compound & space group & system & method & volume [Å³/atom] \\
\hline
Sc$_{2}$Ni$_{8}$ZnAu & P-4m2, tetragonal & 1/1 superlattice & SevenNet-0 (machine-learned potential) & 13 \\